Calculated properties

crystal; case; theory; remark; result
the reaction MoO2Br2* → MoO2Br* + Br* on Mo(321) precovered with 16.2 B per nm²; 1.11 nm² cell; harmonic transition-state theory on RPBE//rev-vdW-DF2; "the search may have missed a lower arrangement of the layer; may be too fast, as any rise to the separated fragments isn't counted"; log10 of the reaction probability per gas-surface collision at 300 °C 0.0
the reaction Ta(CH3)3Cl2* → Ta(CH2)(CH3)2Cl2* + H* on Si-terminated TaSi2(10-12) precovered with 17.7 Ta per nm²; 1.53 nm² cell; harmonic transition-state theory on optB88-vdW//rev-vdW-DF2; "the same calculation in rev-vdW-DF2 missed its lab check on clean surfaces' barriers; the layer has a lower arrangement that the search missed; may be too fast, as any rise to the separated fragments isn't counted"; log10 of the reaction probability per gas-surface collision at 300 °C 0.0
SiH2I2* → SiH2I* + I* on Si-terminated IrSi(011) (b < a < c) with 5.1 F nm⁻² preadsorbed; 1.57 nm² cell; harmonic transition-state theory on RPBE//rev-vdW-DF2; any barrier to entering the layer is left out; decadic logarithm of the reactive sticking coefficient at 300 °C in the absence of blocking by the layer -17.3
the reaction Rh(EtCp)(cod)* → Rh(cyclo[C(CHCH3)CHCHCHCH])(cod)* + H* on Rh(211); cod: 1,5-cyclooctadiene; harmonic transition-state theory on rev-vdW-DF2; this method missed its lab check on barriers; log10 of the reaction probability per gas-surface collision at 300 °C 0.0